First-principles data

r2SCAN on HSE06 geometries predicts that Cd on Ga's site next to Mn on Ga's site in wurtzite GaN in P63mc (charge -1, spin 2, about Cs symmetry, nucleus: Ga with 4 N at 1.95 Å, 3.18 Å from the atom with the most spin, mean of 2 alike) (remark: the sign means little, as η is near 1) has a quadrupole coupling eQVzz/h of ⁶⁹Ga of -1.66 MHz.